Calculated properties

Q: What does r2SCAN give for Cs2KCrBr6 [Fm-3m, No. 225]?
A: The E_form is -1.79 eV atom⁻¹.

Task: estimate the HISS+SOC result for a (11-20) slab of SrBeSbH [P3m1, No. 156] (thickness t = 12.6 Å).
Answer: computed lowest direct band-gap energy E_dir 2.221 eV

Q: What does SevenNet-0+D3(BJ) (machine-learned potential) give for a tellurium-on-selenium substitution in W3MoS6Se2 [Imm2, No. 44] (1/4 substitution)?
A: The energy of substitution is 0.87 eV.

Task: estimate the r2SCAN result for the (110) surface of Ti4FePd3 [P4/mmm] (4.0 Å film) (remark: doubtful).
Answer: N(E) within ~0.2 eV of EF 0.919 states/eV per atom, near-EF spin polarization 17.66 % and largest local spin magnetic moment μ_spin 2.144 μB

Q: What does HSE06 give for a neutral copper vacancy (site 3 of 3) in Mg2Cu5Ga4 [Fmmm, No. 69] (periodic cell with 33 atoms)?
A: The N(E) within ~0.4 eV of EF is 0.230 states/eV per atom.

Task: estimate the HSE12s result for V substituting for Ti in L12 TiPd3 [Pm-3m] (1 in 8).
Answer: near-EF spin polarization 3.51 % and largest local spin magnetic moment μ_spin 2.073 μB

Task: estimate the WC result for a neutral nickel vacancy in Ni2AlO4 [I41/amd, No. 141] (periodic cell with 28 atoms).
Answer: N(E) within ~0.4 eV of EF 0.401 states/eV per atom, near-EF spin polarization 50.07 %, total magnetization of the cell 8.171 μB and largest local spin magnetic moment μ_spin 1.368 μB

Q: What does HSE06 give for a vanadium-on-mercury substitution (site 4 of 4) in Hg7STe6 [I-4m2, No. 119] (1/14 substitution)?
A: The energy of substitution is -0.42 eV.

Q: What does PET-MAD-S 1.6 (machine-learned potential) give for Ba2Pd6SiAs [R-3m, No. 166]?
A: The E_form is -0.75 eV atom⁻¹.

Task: estimate the PET-OMAD-S (machine-learned potential) result for Ca3AgIn2 [P4/mmm, No. 123].
Answer: polycrystalline shear modulus in the Voigt-Reuss-Hill approximation 18.16 GPa, E_VRH 46.96 GPa, elastic stiffness constant C11 52.23 GPa, elastic stiffness constant C12 26.46 GPa, elastic stiffness constant C13 34.30 GPa and elastic stiffness constant C33 45.03 GPa

Q: What does OFR2 give for a neutral nickel-on-tin antisite defect in Ni7Sn [Fm-3m, No. 225] (supercell of 32 atoms, under tin-rich conditions) (remark: doubtful: it includes the strain energy of another functional's geometry)?
A: The energy of formation is 0.59 eV.

Q: What does r2SCAN give for a neutral phosphorus-on-sulfur antisite defect in La3P2S [P-3m1, No. 164] (periodic cell with 54 atoms)?
A: The average outward movement of the atoms coordinating the defect site is -0.032 Å and the maximum atomic displacement in the host lattice is 0.032 Å.

Task: estimate the LDA result for CdHg4Se2S3 [C2, No. 5] (remark: doubtful: it includes the strain energy of another functional's geometry).
Answer: formation energy referenced to the I-4 phases of CdHg4Se5 and CdHg4S5 3.092 meV per atom

Q: What does r2SCAN+D3(BJ) give for TaNbMo2Se8 [Cm, No. 8]?
A: The N(E) within ~0.4 eV of EF is 0.505 states/eV per atom and the formation energy referenced to the C2/m phases of TaMoSe4 and NbMoSe4 is 0.028 meV per atom.

Q: What does HSE06 give for Ba2YB2O6Cl [P21/m, No. 11]?
A: The computed widest gap in the density of states around EF is 5.807 eV and the computed gap between the highest occupied and lowest unoccupied levels is 5.807 eV.

Task: estimate the HSE06 result for the (110) surface of CaLaAuZn [F-43m] (10.3 Å film).
Answer: N(E) within ~0.2 eV of EF 0.679 states/eV per atom

Task: estimate the HSE06+D3 result for a sheet of HfZr2TiS8 [Pm, No. 6] (1 layer thick).
Answer: cleavage energy Ecl 0.25 J/m2

Task: estimate the r2SCAN result for Cd substituting for Tl in KTlI2 [R-3m] (1 in 7).
Answer: total magnetization of the cell 1 μB and largest local spin magnetic moment μ_spin 0.541 μB

Q: What does SevenNet-0 (machine-learned potential) give for a (100) slab of TiTa [Cmmm, No. 65] (thickness t = 9.3 Å)?
A: The specific surface energy is 2.01 J/m2.

Q: What does PET-MAD-S 1.6 (machine-learned potential) give for a (111) slab of L12 TaRh3 (thickness t = 13.3 Å)?
A: The specific surface energy is 2.61 J/m2.

Task: estimate the MS0 result for a (100) slab of HfNbAu [P4/nmm, No. 129] (thickness t = 5.1 Å).
Answer: N(E) within ~0.2 eV of EF 1.040 states/eV per atom

Task: estimate the MACE-MPA-0+D3(BJ) (machine-learned potential) result for indium monosulfide [C2/m, No. 12].
Answer: bulk elastic modulus 38 GPa

Q: What does PBEsol give for orthorhombic perovskite ytterbium chromite (remark: doubtful; 4f levels left out; 4f moments left out)?
A: The computed widest gap in the density of states around EF is 1.051 eV and the computed gap between the highest occupied and lowest unoccupied levels is 1.051 eV.

Task: estimate the r2SCAN result for a neutral nickel vacancy in HMnNiO3 [Cmc21, No. 36] (periodic cell with 24 atoms).
Answer: average outward movement of the atoms coordinating the defect site 0.101 Å and maximum atomic displacement in the host lattice 0.461 Å

Task: estimate the optPBE-vdW result for a neutral boron interstitial in La2Zn4SnGe3 [P-4m2, No. 115] (30-atom host supercell, chemical potentials taken from the elemental phases) (remark: doubtful: it includes the strain energy of another functional's geometry).
Answer: energy of formation 1.78 eV

Task: estimate the PBEsol result for a neutral hydrogen interstitial in SnSiO4 [Cmmm, No. 65] (24-atom host supercell, chemical potentials taken from the elemental phases).
Answer: energy of formation 1.65 eV

Q: What does PBEsol give for a zinc-on-nickel substitution (6-fold site) in GdNi7O12 [Im-3, No. 204] (1/14 substitution)?
A: The unit-cell parameter a is 7.134 Å, the average distance from the dopant site to its 6 nearest neighbors is 2.003 Å and the change in cell volume per atom is 1.218 %.

Task: estimate the PBEsol result for a (100) slab of Co3Pt3Ni2 [Immm, No. 71] (thickness t = 9.1 Å).
Answer: ⟨dNN⟩ 2.497 Å, separation of the film's two opposite outermost atomic planes 7.264 Å and minimum nearest-neighbour distance 2.438 Å

Task: estimate the PBEsol result for ScNbGe [I4/mmm, No. 139].
Answer: lowest optical-branch frequency at the BZ center (negative for an imaginary mode) 110.2 1/cm

Q: What does PBEsol give for a tin-on-scandium substitution in BaScO3 [Pm-3m, No. 221] (1/8 substitution)?
A: The N(E) within ~0.4 eV of EF is 0.901 states/eV per atom.

Q: What does r2SCAN give for a (100) slab of CaMgZn2Al [I-4m2, No. 119] (thickness t = 6.3 Å)?
A: The work function Φ is 3.43 eV.

Q: What does r2SCAN give for the (101) surface of V5MoMn4 [P4/mmm] (8.5 Å film)?
A: The specific surface energy is 3.57 J/m2.